Formula	Case	Functional	Remark	Minimum adsorbate–surface H–Ta distance [angstrom]
H adatom on N(CH3)2-precovered, Si-terminated TaSi2(10-12) (3.9 N(CH3)2 per nm²)	1.53 nm² cell	rev-vdW-DF2	the surface itself rearranges	1.94